## Al3As2Sb (P3m1, no. 156), neutral Al vacancy (site 3 of 6), supercell size: 48 atoms
PBE+D3(BJ) results
remark: doubtful
calculated largest eigenvalue gap in the neighborhood of the Fermi level: 0.463 eV

## ZrTi3O8 (P2/m), N substituting for O (site 1 of 4), 1 in 16
PBE results
calculated largest eigenvalue gap in the neighborhood of the Fermi level: 1.075 eV
calculated HOMO-LUMO gap: 0.229 eV

## GaAl4As3Sb2 (Cm), neutral As-on-Al antisite (next to 2 As and 2 Sb), 30-atom cell
r2SCAN results
calculated largest eigenvalue gap in the neighborhood of the Fermi level: 0.653 eV
calculated HOMO-LUMO gap: 0.653 eV

## Ge2SnSiO8 (P1, no. 1), neutral O vacancy (site 2 of 8), supercell size: 36 atoms
PBE results
calculated largest eigenvalue gap in the neighborhood of the Fermi level: 3.262 eV
calculated HOMO-LUMO gap: 3.262 eV